compound & case & theory & remark & result \\
\hline
SiCl4 adsorbed on bare tetragonal SrTiO3(001), TiO2-ended & coverage 0.83 per nm², intact & HSE06-D3//r2SCAN+rVV10 & not checked against measurements; the real surface's reconstruction is left out; at best metastable, as a reacted form is lower in r2SCAN+rVV10 & E_slab+ads − E_slab − E_ads,free -2.57 eV \\
gas-phase reaction TiCl4 + H2 → TiHCl3 + HCl & - & ωB97M-V//PBE0-D3(BJ) & not checked against measurements & reaction enthalpy ΔHr at T = 298 K 151.0 kJ/mol; Gibbs energy change on reaction at 298 K and 1 bar 139 kJ/mol; Gibbs energy change on reaction at 500 K and 1 bar 131 kJ/mol; Gibbs energy change on reaction at 700 K and 1 bar 123 kJ/mol \\
S on the Cu site at the (112)[1-10] symmetric tilt grain boundary in θ-CuAl2 & Cu substitutional site, 0.3 Å off the boundary plane, 1 solute/0.83 nm² & r2SCAN & not checked against measurements; the solute relaxes over 1 Å off that site & energy of the segregated solute minus that of the solute on a substitutional site in bulk CuAl2 -0.99 eV \\
amorphous SiO2 surface with an OH density of 4.1 nm⁻² & reaction O-H* + Hf(MeCp)2Me(OMe) → O-Hf(MeCp)2Me* + MeOH (Hf(MeCp)2Me(OMe) = methoxo(methyl)bis(methylcyclopentadienyl)hafnium) at a full inhibitor layer of acetic acid (bound by AcOH + OH* → C2H3O2* + H2O; 3.4 per nm²), slab cell with a surface area of 1.45 nm² & r2SCAN+rVV10 & not checked against measurements; a spectator ligand has slipped on or left its metal; from a constrained structure, not a true saddle; one patch of a glass that a learned potential made; the slab has a lower form & ΔETS (vs. separated reactants) 1.14 eV; ΔE‡ (from the adsorbed state) 2.01 eV; ETS(inhibited) − ETS(uninhibited), each at its best site 1.95 eV \\